Computed values

Pt4Cu3AgAs8 (space group P-3m1) by r2SCAN -> computed bandgap 0.00 eV
tetragonal MnRb3Cl5 (space group #140) by r2SCAN -> atomic volume 31.1 Å³ per atom
theta-CuAl2, ε_biax = +1.2% in the (100) plane by HSE06 -> computed bandgap 0.00 eV [experiment: unstrained CuAl2 (CuAl2 type, I4/mcm): band gap 0 eV (a metal, no gap)]
trigonal Mo3Ti3CN2 (space group #157) by r2SCAN -> volumetric mass density 7.088 g/cm^3, nearest-neighbor distance averaged over all atoms 2.083 Å, lattice parameter a 5.202 Å, lattice constant c 4.713 Å, average distance from the Mo site to its 3 nearest neighbors 2.122 Å
C6Cl8O4 (space group P-1), at 3 GPa by r²SCAN+D3(BJ) (remark: doubtful) -> directional harmonic mean hole mass ⟨1/mh*⟩⁻¹ 3.474 m₀
trigonal BiAs2Te3 (space group #164), [1-100]–[0001] shear strain: +1.2% by sX-LDA -> computed bandgap 0.00 eV
Nb2WHfO8 (space group Cmmm), on the lattice of Nb2WTiO8 by HSE06 (remark: doubtful) -> computed Eg^dir 0.593 eV
cubic NbAlSr2O6 (space group #225), (001) plane strained biaxially by +3%, remaining dimensions unchanged by r2SCAN (remark: doubtful) -> directional harmonic mean hole mass ⟨1/mh*⟩⁻¹ 1.234 m₀